{"formula": "In2NP", "case": "(100) thin film, around 8 Å in thickness, indices relative to the ordered structure's axes", "xc": "r²SCAN+D4", "electron affinity χ [eV]": 4.3}